We ran HSEsol on a sheet of GeSe (+0.75% biaxial strain in its plane) and found that its calculated band-gap energy is 1.08 eV. When BaSrZr2O6 (P4/mmm) (+2.4% uniaxial strain along [001]) is calculated with HSE06@PBE, the calculated band-gap energy is 5.01 eV. When Mg3S2Te (P3m1) is calculated with DFT-LDA, the calculated band-gap energy is 1.24 eV. When ordered Cd0.4Hg0.4Zn0.2S (Imm2) is calculated with r2SCAN0, the calculated band-gap energy is 2.37 eV.